gas-phase dissociative ionization e⁻ + Si(allyl)(OMe)3 → Si(allyl)(OMe)2 + OCH3⁺ (rearranged) + 2 e⁻; ωB97M-V//ωB97X-D3(BJ) (remark: not checked against measurements); reaction threshold energy from thermochemistry at 0 K 12.19 eV
HCHO surface species on an MoSi2(112) slab (tetragonal, Si-terminated); detailed balance with unit sticking on optB88-vdW//rev-vdW-DF2 (remark: the same calculation in rev-vdW-DF2 missed its lab check on binding energies); log10(k_des/s⁻¹) at 200 °C -1.1; log10(k_des/s⁻¹) at 300 °C 2.1; log10(k_des/s⁻¹) at 400 °C 4.3
gaseous Ru(OAc)⁺, triplet, cation of: (acetato)ruthenium; ωB97M-V//ωB97X-D3(BJ); ΔE_elec (quintet − triplet) 0.38 eV
OH-terminated α-Al2O3(0001) with 15.3 bridging OH nm⁻², gain peak (mostly the symmetric C-H stretch of CH3 bonded to Si) in the infrared difference spectrum (after less before, reacting groups only, field normal to the surface, 20 cm-1 line width) of the step O-H* + SiMe3(NMe2) → O-SiMe3* + HNMe2, 1.4 nm² cell; r²SCAN+rVV10 (remark: not checked against measurements; the product may have lower forms); infrared intensity per cell of a single line as high as the gain peak 11 km/mol
3-hexyne adsorbed on dried amorphous SiO2, with strained, exposed Si and 1.4 free OH per nm², coverage 0.69 per nm², intact; RPBE-D3//r²SCAN+rVV10 (remark: the same calculation in r2SCAN+rVV10 missed its lab check; one small patch, and a learned potential made the glass; the surface is metastable, as it has a lower form; at best metastable, as a reacted form is lower in r2SCAN+rVV10); adsorption energy, negative when adsorption is favourable -0.79 eV
wurtzite-type GaN, (0001) film at 0% biaxial strain; r²SCAN+rVV10; crystallographic density 6.149 g/cm^3; effective polar-mode frequency perpendicular to the c-axis 557 cm⁻¹; effective polar-mode frequency along the c-axis 534 cm⁻¹
[Fe(C3H2O4)(H2O)4] (solvent: water), octahedral, quintet, ligand bound by 2 carboxyl O; ligand, in any protonation state: malonate; ωB97M-V/SMD//B3LYP-D4 with 12 explicit outer waters; total IAO charge on the outer water molecules 0.16 e
clean Si(001)-2x1 with its in-plane lattice constant changed by −1.5%, reaction Si2H6(g) → Si2H5* + H* (dissociative adsorption) at the two atoms of one dimer (bare Si and bare Si), 2.29 nm² cell; HSE06-D3(BJ)//r²SCAN+rVV10 (remark: r2SCAN+rVV10 missed its lab check on barriers); activation energy from the adsorbed state 0.23 eV; ΔE_TS with reactants at infinite separation as reference -0.61 eV; activation energy for the back reaction 2.08 eV; energetic span δE, max(E_j − E_i) with state j after state i 0.23 eV
Al-doped polar orthorhombic Hf0.5Zr0.5O2 (Pca2₁) with Al on 6.25% of cation sites and charge-compensating vacancies on 1.56% of O sites, (001) film at 0% biaxial strain, one quasi-random Hf15Zr15Al2O63 cell, uniform polarization reversal with the polar and spacer layers swapping roles; r²SCAN+rVV10; cell volume per cation at the saddle point 33.32 Å^3; calculated E_gap (at the transition state) 3.96 eV
grain boundary diffusion of O in bcc Mo along the Σ3(112)[1-10] symmetric tilt boundary; DFT-PBEsol (remark: the same calculation in r2SCAN missed its lab check); energy barrier for interstitial oxygen migration parallel to [1-10] 0.98 eV; energy barrier for interstitial oxygen migration parallel to [11-1] 1.27 eV
amorphous HfO2 with 6.7 OH per 100 Å² of surface, MoO2Cl2 adsorbed on a full inhibitor layer of acetylacetone (enol) (bound by Hacac + OH* → C5H7O2* + H2O; 3.3 per nm²), less one molecule per cell,, 1.19 nm² cell; transition-state theory on r²SCAN+rVV10 (remark: not checked against measurements; one patch of a glass that a learned potential made; with estimated vibrations); Arrhenius activation energy for molecular desorption (400 °C) 1.21 eV; log10 of the pre-exponential factor for molecular desorption in s⁻¹ at 400 °C 17.9; log10(k_des/s⁻¹) for molecular desorption at 250 °C 6.3; log10(k_des/s⁻¹) for molecular desorption at 400 °C 8.9; log10(k_des/s⁻¹) for molecular desorption at 550 °C 10.5
reaction AlCpCl2* → AlCpCl* + Cl* on Al/Ir-terminated IrAl(110); harmonic transition-state theory on RPBE//rev-vdW-DF2 (remark: the saddle has no imaginary mode on a rigid slab); log10 of the forward rate constant in s⁻¹ at 200 °C 7.8; log10 of the forward rate constant in s⁻¹ at 300 °C 8.6; log10 of the forward rate constant in s⁻¹ at 400 °C 9.2; 300 °C reverse rate constant per site at unit coverages, log10(k/s⁻¹) 8.0; log10 of the reactive uptake coefficient per gas-surface collision at T = 300 °C -0.1
gas-phase dissociative ionization e⁻ + Ge(OH)(dmamp) → Ge(dmamp)⁺ + OH + 2 e⁻, dmamp: 1-dimethylamino-2-methyl-2-propoxo; B2GP-PLYP-D3(BJ)//ωB97X-D3(BJ) (remark: not checked against measurements); reaction threshold energy from thermochemistry at 0 K 9.53 eV
amorphous In-Ga-Zn oxide (In:Ga:Zn = 1:1:4), O atom (neighbours Zn at 1.92 Å (which has 4 O), Zn at 1.96 Å (4 O), Zn at 1.97 Å (4 O), Zn at 2.03 Å (4 O)), defect-free, quenched sample 4, 1 eV broadening, energy scale calibrated to ZnO's measured peak; r²SCAN with half a core hole (remark: not checked against measurements; a learned potential made the glass); O K-edge XANES peak cross-section (only peak) 1.23 Mb
amorphous In-Ga-Zn-O (In:Ga:Zn = 5:1:6), Zn atom (bonded to 4 O; 3.15 Å from the defect) at an O vacancy (charge +2; the missing O was bonded to 2 In and 2 Zn; nearest metals Zn at 2.3 Å, In at 2.4 Å, Zn at 2.5 Å, In at 2.6 Å and Zn at 3.0 Å); LAK on r²SCAN geometries (remark: such values missed their lab check; a learned potential made the glass); ⁶⁷Zn quadrupolar coupling constant C_Q 28.8 MHz
bare Ru(0001) surface, band of the antisymmetric C-H stretch of CH3 bonded to N (2 modes per cell) at the reacting site before the step NMe2* + H* → HNMe2 (earlier: HNMe2 dissociates at a bond to H), 1.0 nm² cell; r²SCAN+rVV10; mean bond distance of the stretching bonds 1.098 Å; Cartesian interatomic force constant along the bond 28.5 eV/Å²
dissociation of adsorbed CHOH into adsorbed COH and H on the Co/Si-terminated CoSi(100) surface; r²SCAN+rVV10//rev-vdW-DF2 (remark: not checked against measurements; the slab's lower magnetic state isn't used); reaction energy at infinite separation of the adsorbed species 0.59 eV
amorphous In-Ga-Zn-O (In:Ga:Zn = 3:2:1), H atom (neighbours Ga at 1.66 Å (which has 3 O), In at 2.40 Å (4 O); nearest O at 2.79 and 2.80 Å) at an O vacancy holding one H (charge 0; as H on metal; the missing O was bonded to 2 In, 1 Ga and 1 Zn; nearest metals Ga at 1.9 Å, In at 2.4 Å, Zn at 2.5 Å, In at 2.6 Å and In at 3.6 Å); DFT (r2SCAN) (remark: a learned potential made the glass; it may ionize in a larger cell; this form is never the stable one in HSE06); s-projected atomic spin population (PAW sphere) 0.033 electrons
Ce-doped polar orthorhombic HfO2 (Pca2₁) with Ce on 6.25% of cation sites, (111) film at +2% biaxial strain, one quasi-random Hf30Ce2O64 cell, uniform polarization reversal through the tetragonal structure; DFT-PBEsol (remark: the same calculation in r2SCAN+rVV10 missed its lab check; real films switch at far lower fields); homogeneous-switching coercive field from the path's steepest slope, forward 12.3 MV/cm; theoretical intrinsic coercivity from the steepest slope of the polarization-reversal path, backward 12.2 MV/cm
(10-12) twin boundary of TaN with the WC structure; PBEsol + Landauer transport (remark: the same calculation in r2SCAN missed its lab check on pure metals' clean boundaries; sensitive to the cell, as the crystal has few channels); RA product 195 fΩ m²; mean electron reflectance 87.5 %; Landauer G/A 0.004490 ×10¹⁵ S/m²
perovskite SrTiO3 with 1 Ba for Sr in 4 formula units, (001) film clamped to the lattice of SrRuO3, space group Pm, pseudocubic axes a ≤ b; DFT-PBEsol (remark: not checked against measurements; for one orientation of the dopants; the cell is polar, so this may be a frozen ferroelectric's response; omits the quantum motion that keeps real SrTiO3 non-polar; includes local shifts around the defects); ionic polarization calculated from formal charges 15.8 μC/cm2
a-InGaZnO4 functionalized with OH at 6.9 groups/nm², C atom (in CH3Al; bonded to 3 H and Al) of the adsorbed product of the step O-H* + O-AlMe2* → (O)2AlMe* + CH4 (earlier: AlMe3 monomer binds at O-H and loses Me as CH4), coverage 0.86 per nm²; r²SCAN ΔSCF on r²SCAN+rVV10 geometries (remark: its lab check passed, but had no case like this; one small patch, and a learned potential made the glass; the surface is metastable, as it has a lower form; the product may have lower forms); carbon 1s ionisation energy referred to the adsorbate-free surface's vacuum level after calibration against a single measured line 287.87 eV
amorphous In-Ga-Zn-O (In:Ga:Zn = 1:1:2), O atom (bonded to 2 In and 2 Zn; 3.36 Å from the defect) at an O vacancy holding one H (charge -1; as H on metal; the missing O was bonded to 1 Ga and 2 Zn; nearest metals Ga at 1.8 Å, Zn at 2.0 Å, Zn at 2.6 Å, Zn at 3.2 Å and Zn at 3.7 Å); LAK on r²SCAN geometries (remark: such values missed their lab check; a learned potential made the glass; it may ionize in a larger cell; metals trap two of the electrons, and in HSE06 such forms are almost never as stable as charge +1; includes a lasting rearrangement of the glass); ¹⁷O QCC (C_Q) 2.39 MHz
clean (001) surface of silicon with 2×1 periodicity, reaction AsH3(g) → AsH2* + H* (dissociative adsorption; AsH2 goes to the Si atom and H to the Sb atom) at the two atoms of one dimer (bare Si and bare Sb), 2.36 nm² cell; r²SCAN+rVV10 (remark: not checked against measurements); energy of the product relative to the separated reactants -0.75 eV; reaction energy for the lowest-energy site found, from separated reactants to product -0.99 eV